DFT results

Cs4K3RbTe4 [P-43m] by MACE-MPA-0 (machine-learned potential) → bulk modulus 12 GPa
RuCoNiAl₃ [P4mm, no. 99], (001) biaxial strain, ε = -1% by r2SCAN → strain normal to the (001) plane 0.757 %
Mn₂Hg₂SeTe₃ [P3m1, no. 156] by HSE06 (remark: not the ground state) → volume 32.7 Å³/atom
L21 FeCo₂Ga, +2.4% (001) biaxial strain, out-of-plane dimension fixed by r2SCAN → lowest optical phonon at the zone centre (negative if imaginary) 201.1 cm⁻¹
GeSc₂STe₃ [R3m, no. 160], (0001) biaxial strain, ε = +1% by rVV10 → computed band gap 0.00 eV
Cd₂Hg₃Zn₃Se₈ [P3m1, no. 156] by PET-MAD-S 1.6 (machine-learned potential) → elastic constant C44 15.56 GPa, Poisson's ratio (Hill average) 0.342, longitudinal speed of sound in a polycrystal 3.419 km/s, transverse speed of sound in a polycrystal 1.674 km/s, elastic Debye temperature 187.1 K
HgCdTe2 [Cm] by PET-OMat-S+D3(BJ) (machine-learned potential) → volume 35.0 Å³/atom
Rb2KPdCl4F2 [C2/m] by r2SCAN → density 3.228 g/cm³, mean distance to the nearest neighbour 2.421 Å, lattice constant a 8.654 Å, lattice constant b 11.10 Å, lattice constant c 6.461 Å, β of the conventional cell 124.6 °